Computed values

## Li4Sr3Sb4 in Immm
r²SCAN + SOC results
remark: The undoped crystal's own electrons and holes change the coefficient by 10 μV/K or more up to 10²⁰ per cm³ at 300 K, up to 10²¹ at 600 K and up to 10²¹ at 900 K, and the second set's often at heavier doping and lower temperature too. Those values, of which some even have their sign reversed, hang on the overlap, and on giving electrons and holes the same relaxation time. r2SCAN can close a real gap. HSE06 gives these bands no gap
Seebeck coefficient S of the undoped material at 300 K: -3 μV/K
Seebeck coefficient S of the undoped material at 600 K: -6 μV/K
Seebeck coefficient S of the undoped material at 900 K: -10 μV/K

## In$_{3}$SbS$_{6}$ in P2$_{1}$/m
r²SCAN+rVV10 results
bulk modulus B: 31 GPa

## MgTeO$_{4}$ in P2/c, at T = 300 K
DFT-r2SCAN results
κ$_{L}$: 13 W m-1 K-1
lattice thermal conductivity κ$_{pure}$ of isotopically pure material: 13 W m-1 K-1
phonon thermal conductivity κ$_{ph}$ in grains of size 100 nm: 7.6 W m-1 K-1
lattice component of thermal diffusivity: 4.7 mm²/s
C$_{V}$: 2.68 MJ/(m³ K)
heat-capacity-weighted relative anharmonic linewidth (% of phonon frequency): 1.0

## CaMn$_{2}$SnO$_{6}$ in R3
r²SCAN+U results
specific heat c$_{v}$ at 298 K: 0.530 J g⁻¹ K⁻¹

## BaV$_{2}$F$_{12}$ in C2
r²SCAN and r²SCAN+rVV10 results
remark: signs depend on the cell's orientation
linear electrooptic coefficient r22 (ionic term): -3.09 pm/V
linear electrooptic coefficient r12 (ionic term): 1.82 pm/V
linear electrooptic coefficient r61 (ionic term): 1.43 pm/V
linear electrooptic coefficient r52 (ionic term): 0.60 pm/V
linear electrooptic coefficient r41 (ionic term): 0.39 pm/V
linear electrooptic coefficient r63 (ionic term): -0.05 pm/V

## ordered AgTe$_{0.5}$Se$_{0.5}$ in Cm, p-type conduction
r²SCAN + SOC results
remark: The undoped crystal's own electrons and holes change the coefficient by 10 μV/K or more up to 10²¹ per cm³ at 300 K, up to 10²¹ at 600 K and up to 10²¹ at 900 K, and the second set's often at heavier doping and lower temperature too. Those values, of which some even have their sign reversed, hang on the overlap, and on giving electrons and holes the same relaxation time. r2SCAN can close a real gap. HSE06 gives these bands no gap
Seebeck coefficient at 600 K and a carrier concentration of 1e+18 cm⁻³: -19 μV/K
Seebeck coefficient at 600 K and a carrier concentration of 1e+19 cm⁻³: -19 μV/K
Seebeck coefficient at 600 K and a carrier concentration of 1e+20 cm⁻³: -19 μV/K
Seebeck coefficient at 600 K and a carrier concentration of 1e+21 cm⁻³: -8 μV/K

## Sr$_{2}$InRuO$_{6}$ in P2$_{1}$/c
DFT-r2SCAN results
root-mean-square displacement of ruthenium atoms along a at 298 K: 0.054 Å
rms displacement of Ru along the b axis at 298 K: 0.054 Å
square root of the c-axis mean-square displacement (MSD) of Ru at 298 K: 0.055 Å
root-mean-square displacement of oxygen atoms along a at 298 K: 0.088 Å
rms displacement of O along the b axis at 298 K: 0.093 Å
square root of the c-axis mean-square displacement (MSD) of O at 298 K: 0.090 Å

## ZnInGeAs3 in Cm
r²SCAN+rVV10 results
average volume per atom: 24 Å³ per atom